- gaseous Hf(NH2)4, name: tetraamidohafnium: ωB97M-V//ωB97X-D3(BJ) N 2p AO contribution to the ionized MO (vertical ionization) 94 %, Hf 5d AO contribution to the ionized MO (vertical ionization) 4 %, hole-orbital RMS radius (vertical ionisation) 2.0 Å
- gaseous Si(NMe2)3(OEt), name: tris(dimethylamino)(ethoxy)silane: ωB97M-V//ωB97X-D3(BJ) N 2p AO contribution to the ionized MO (vertical ionization) 74 %, H 1s AO contribution to the ionized MO (vertical ionization) 18 %, hole-orbital RMS radius (vertical ionisation) 2.2 Å
- gaseous GeF4(NH3), name: amminetetrafluorogermanium: ωB97M-V//ωB97X-D3(BJ) N 2p AO contribution to the ionized MO (vertical ionization) 48 %, F 2p AO contribution to the ionized MO (vertical ionization) 46 %, N 2s AO contribution to the ionized MO (vertical ionization) 4 %, hole-orbital RMS radius (vertical ionisation) 1.7 Å
- gaseous Ti(NH2)4, name: tetraamidotitanium: ωB97M-V//ωB97X-D3(BJ) N 2p AO contribution to the ionized MO (vertical ionization) 93 %, Ti 3d AO contribution to the ionized MO (vertical ionization) 6 %, hole-orbital RMS radius (vertical ionisation) 1.9 Å
- gaseous Ga(NEt2), name: (diethylamido)gallium: ωB97M-V//ωB97X-D3(BJ) N 2p AO contribution to the ionized MO (vertical ionization) 70 %, H 1s AO contribution to the ionized MO (vertical ionization) 17 %, Ga 4p AO contribution to the ionized MO (vertical ionization) 8 %, hole-orbital RMS radius (vertical ionisation) 1.5 Å
- gaseous SiH3(dmp), name: (3-dimethylaminopropyl)silane: ωB97M-V//ωB97X-D3(BJ) N 2p AO contribution to the ionized MO (vertical ionization) 61 %, H 1s AO contribution to the ionized MO (vertical ionization) 26 %, C 2p AO contribution to the ionized MO (vertical ionization) 8 %, hole-orbital RMS radius (vertical ionisation) 1.8 Å
- gaseous HfBr(NMe2)3, name: bromotris(dimethylamido)hafnium: ωB97M-V//ωB97X-D3(BJ) N 2p AO contribution to the ionized MO (vertical ionization) 66 %, H 1s AO contribution to the ionized MO (vertical ionization) 17 %, Hf 5d AO contribution to the ionized MO (vertical ionization) 8 %, hole-orbital RMS radius (vertical ionisation) 1.6 Å
- gaseous CN, name: cyano radical: ωB97M-V//ωB97X-D3(BJ) N 2p AO contribution to the ionized MO (vertical ionization) 58 %, C 2p AO contribution to the ionized MO (vertical ionization) 37 %, weight of the vertical-ionisation hole orbital outside the span of the occupied free-atom shells 5 %, hole-orbital RMS radius (vertical ionisation) 1.0 Å
- gaseous HiPr-fmd, name: N,N'-diisopropylformamidine: ωB97M-V//ωB97X-D3(BJ) N 2p AO contribution to the ionized MO (vertical ionization) 80 %, C 2p AO contribution to the ionized MO (vertical ionization) 14 %, hole-orbital RMS radius (vertical ionisation) 1.9 Å
- gaseous Sc(NCO)3, name: tris(isocyanato)scandium: ωB97M-V//ωB97X-D3(BJ) N 2p AO contribution to the ionized MO (vertical ionization) 62 %, O 2p AO contribution to the ionized MO (vertical ionization) 33 %, hole-orbital RMS radius (vertical ionisation) 3.1 Å
- gaseous Sn(NCO)4, name: tetrakis(isocyanato)tin: ωB97M-V//ωB97X-D3(BJ) N 2p AO contribution to the ionized MO (vertical ionization) 62 %, O 2p AO contribution to the ionized MO (vertical ionization) 34 %, hole-orbital RMS radius (vertical ionisation) 2.5 Å
- gaseous SnMe3(Me-amd), name: (N,N'-dimethylacetamidinato)trimethyltin: ωB97M-V//ωB97X-D3(BJ) N 2p AO contribution to the ionized MO (vertical ionization) 84 %, H 1s AO contribution to the ionized MO (vertical ionization) 10 %, C 2p AO contribution to the ionized MO (vertical ionization) 4 %, hole-orbital RMS radius (vertical ionisation) 1.8 Å
- gaseous NiPr2, name: diisopropylaminyl radical: ωB97M-V//ωB97X-D3(BJ) N 2p AO contribution to the ionized MO (vertical ionization) 73 %, C 2p AO contribution to the ionized MO (vertical ionization) 18 %, H 1s AO contribution to the ionized MO (vertical ionization) 6 %, hole-orbital RMS radius (vertical ionisation) 1.5 Å
- gaseous GeH3(NHtBu), name: (tert-butylamino)germane: ωB97M-V//ωB97X-D3(BJ) N 2p AO contribution to the ionized MO (vertical ionization) 73 %, C 2p AO contribution to the ionized MO (vertical ionization) 11 %, H 1s AO contribution to the ionized MO (vertical ionization) 10 %, hole-orbital RMS radius (vertical ionisation) 1.6 Å
- gaseous NMe2, name: dimethylaminyl radical: ωB97M-V//ωB97X-D3(BJ) (remark: spin-contaminated) N 2p AO contribution to the ionized MO (vertical ionization) 74 %, H 1s AO contribution to the ionized MO (vertical ionization) 20 %, C 2p AO contribution to the ionized MO (vertical ionization) 4 %, hole-orbital RMS radius (vertical ionisation) 1.4 Å
- gaseous HfCp(NMe2)3, name: (cyclopentadienyl)tris(dimethylamido)hafnium: ωB97M-V//ωB97X-D3(BJ) N 2p AO contribution to the ionized MO (vertical ionization) 71 %, H 1s AO contribution to the ionized MO (vertical ionization) 16 %, C 2p AO contribution to the ionized MO (vertical ionization) 8 %, hole-orbital RMS radius (vertical ionisation) 2.1 Å
- gaseous TiH(NHMe)3, name: hydridotris(methylamido)titanium: ωB97M-V//ωB97X-D3(BJ) N 2p AO contribution to the ionized MO (vertical ionization) 73 %, Ti 3d AO contribution to the ionized MO (vertical ionization) 12 %, H 1s AO contribution to the ionized MO (vertical ionization) 10 %, hole-orbital RMS radius (vertical ionisation) 1.4 Å
- gaseous Nb(NtBu)Cl3, name: (tert-butylimido)trichloroniobium: ωB97M-V//ωB97X-D3(BJ) N 2p AO contribution to the ionized MO (vertical ionization) 46 %, Cl 3p AO contribution to the ionized MO (vertical ionization) 20 %, Nb 4d AO contribution to the ionized MO (vertical ionization) 15 %, C 2p AO contribution to the ionized MO (vertical ionization) 14 %, hole-orbital RMS radius (vertical ionisation) 2.0 Å
- gaseous Ti(NMe2)(OH)3, name: (dimethylamido)trihydroxotitanium: ωB97M-V//ωB97X-D3(BJ) N 2p AO contribution to the ionized MO (vertical ionization) 64 %, H 1s AO contribution to the ionized MO (vertical ionization) 16 %, Ti 3d AO contribution to the ionized MO (vertical ionization) 10 %, O 2p AO contribution to the ionized MO (vertical ionization) 4 %, hole-orbital RMS radius (vertical ionisation) 1.6 Å
- gaseous SiH2=NH, name: silanimine: ωB97M-V//ωB97X-D3(BJ) N 2p AO contribution to the ionized MO (vertical ionization) 79 %, H 1s AO contribution to the ionized MO (vertical ionization) 10 %, N 2s AO contribution to the ionized MO (vertical ionization) 7 %, hole-orbital RMS radius (vertical ionisation) 1.3 Å
- gaseous SiMe(NH2)3, name: triamino(methyl)silane: ωB97M-V//ωB97X-D3(BJ) N 2p AO contribution to the ionized MO (vertical ionization) 98 %, hole-orbital RMS radius (vertical ionisation) 1.9 Å
- gaseous AlH(NH2)2, name: diamidohydridoaluminium: ωB97M-V//ωB97X-D3(BJ) N 2p AO contribution to the ionized MO (vertical ionization) 99 %, hole-orbital RMS radius (vertical ionisation) 1.9 Å
- gaseous Sn(NMe2)3, name: tris(dimethylamido)tin: ωB97M-V//ωB97X-D3(BJ) N 2p AO contribution to the ionized MO (vertical ionization) 45 %, Sn 5p AO contribution to the ionized MO (vertical ionization) 22 %, Sn 5s AO contribution to the ionized MO (vertical ionization) 17 %, H 1s AO contribution to the ionized MO (vertical ionization) 8 %, hole-orbital RMS radius (vertical ionisation) 2.3 Å
- gaseous Ga(NEt2)3, name: tris(diethylamido)gallium: ωB97M-V//ωB97X-D3(BJ) N 2p AO contribution to the ionized MO (vertical ionization) 76 %, H 1s AO contribution to the ionized MO (vertical ionization) 12 %, C 2p AO contribution to the ionized MO (vertical ionization) 8 %, hole-orbital RMS radius (vertical ionisation) 2.1 Å
- gaseous GeH3(NEt2), name: (diethylamino)germane: ωB97M-V//ωB97X-D3(BJ) N 2p AO contribution to the ionized MO (vertical ionization) 70 %, H 1s AO contribution to the ionized MO (vertical ionization) 17 %, C 2p AO contribution to the ionized MO (vertical ionization) 8 %, hole-orbital RMS radius (vertical ionisation) 1.6 Å
- gaseous SbH(NHMe)2, name: hydridobis(methylamido)antimony: ωB97M-V//ωB97X-D3(BJ) N 2p AO contribution to the ionized MO (vertical ionization) 85 %, H 1s AO contribution to the ionized MO (vertical ionization) 11 %, hole-orbital RMS radius (vertical ionisation) 2.1 Å
- gaseous AlH2(NHtBu), name: (tert-butylamido)dihydridoaluminium: ωB97M-V//ωB97X-D3(BJ) N 2p AO contribution to the ionized MO (vertical ionization) 74 %, C 2p AO contribution to the ionized MO (vertical ionization) 12 %, Al 3p AO contribution to the ionized MO (vertical ionization) 8 %, hole-orbital RMS radius (vertical ionisation) 1.5 Å
- gaseous TiCl3(NC4H8), name: trichloro(pyrrolidino)titanium: ωB97M-V//ωB97X-D3(BJ) N 2p AO contribution to the ionized MO (vertical ionization) 56 %, H 1s AO contribution to the ionized MO (vertical ionization) 14 %, Ti 3d AO contribution to the ionized MO (vertical ionization) 12 %, Cl 3p AO contribution to the ionized MO (vertical ionization) 10 %, C 2p AO contribution to the ionized MO (vertical ionization) 6 %, hole-orbital RMS radius (vertical ionisation) 1.8 Å
- gaseous BMe2(NEt2), name: (diethylamino)dimethylborane: ωB97M-V//ωB97X-D3(BJ) N 2p AO contribution to the ionized MO (vertical ionization) 62 %, C 2p AO contribution to the ionized MO (vertical ionization) 15 %, B 2p AO contribution to the ionized MO (vertical ionization) 10 %, H 1s AO contribution to the ionized MO (vertical ionization) 10 %, hole-orbital RMS radius (vertical ionisation) 1.6 Å
- gaseous PH2(NMe2), name: (dimethylamino)phosphine: ωB97M-V//ωB97X-D3(BJ) N 2p AO contribution to the ionized MO (vertical ionization) 65 %, H 1s AO contribution to the ionized MO (vertical ionization) 25 %, hole-orbital RMS radius (vertical ionisation) 1.6 Å
- gaseous TiF3(NH2), name: amidotrifluorotitanium: ωB97M-V//ωB97X-D3(BJ) N 2p AO contribution to the ionized MO (vertical ionization) 83 %, Ti 3d AO contribution to the ionized MO (vertical ionization) 10 %, F 2p AO contribution to the ionized MO (vertical ionization) 6 %, hole-orbital RMS radius (vertical ionisation) 1.2 Å
- gaseous HtBu-amd, name: N,N'-di-tert-butylacetamidine: ωB97M-V//ωB97X-D3(BJ) N 2p AO contribution to the ionized MO (vertical ionization) 82 %, C 2p AO contribution to the ionized MO (vertical ionization) 14 %, hole-orbital RMS radius (vertical ionisation) 1.8 Å